Simulation summary

At the GGA-PBE level, PbBa3S2O10 (No. 8) shows a mean distance from Pb to its 3 nearest neighbours of 2.315 Å and a mean distance from Ba to its 3 nearest neighbours of 2.642 Å.
At the GGA-PBE level, the (0001) facet of beta-silicon nitride (5.8 Å thick layer) shows a calculated band gap of 2.4 eV. When bulk Si3N4 (amorphous) is measured, the band gap is 5.0 eV (298 K).
At the PET-OMat-S (machine-learned potential) level, the Pb_In defect in ordered In0.5Al0.5Sb (No. 160) (1 out of 7) shows a substitution energy of 0.8 eV.
At the LDA level, the Ti_Ga defect (next to 4 P) in Ga2In4P3Sb3 (No. 156) (dopant: Ti, 25%) shows a calculated gap between filled and empty levels of 0.000 eV.
According to GGA-PBE, Al3Ni2Co (No. 164) has a volume of 12 Å³ per atom.
According to GW (G0W0@PBE), ordered Al0.5Ga0.5BN2 (No. 38) has a calculated band gap of 4.4 eV.
According to PET-MAD-S 1.6 (machine-learned potential), ordered Sn0.5Ge0.25Si0.25 (No. 25) has a shear modulus (Hill average) of 28.71 GPa and a Young's modulus (Hill average) of 73.06 GPa.
At the GGA-PBEsol level, the C_i^{0} defect in Sn3Sc (No. 194) (24-site supercell) shows a largest shift of a host atom of 0.099 Å.
At the GGA-PBEsol level, PbSiS3 (No. 161) shows a formation energy of -0.4 eV per atom.
According to GGA-PBE, the Sn_As defect in aluminum arsenide (AlAs) (No. 119) (biaxial ε_∥ = +1.5% on (001), doping level 1/27) (remark: doubtful: the moment doesn't fit the electron count, so bands are partly filled on this k-mesh) has a net spin moment of the cell of 0.749 μB and a largest spin moment on one atom of 0.097 μB.
At the GGA-PBEsol level, Cl substituting for C in HfZrC2 (R-3m) (1 in 14) shows a density of states within about 0.4 eV of the Fermi level of 0.189 states/eV per atom.
According to PET-OMat-S (machine-learned potential), MnCoNi2 (Pmmm) (remark: not the ground state) has a lowest optical phonon at the zone centre (negative if imaginary) of 134.1 cm⁻¹.
At the GGA-PBE level, SnAuCu (No. 139) shows a density of states within about 0.2 eV of the Fermi level of 0.296 states/eV per atom.
At the PBEsol+D3(BJ) level, a free-standing 2D crystal of GeSSe (No. 156) (1L) shows a cleavage energy of 0.6 J/m².
According to PBE+D3(BJ), PtTe (No. 166) has a density of states within about 0.4 eV of the Fermi level of 0.464 states/eV per atom.
According to GGA-PBEsol, the S_i^{0} defect in CrKP2S7 (No. 5) (33-atom cell, μ_i = μ_i(pure element)) (remark: doubtful: it includes the strain energy of another functional's geometry) has a formation energy of 0.2 eV.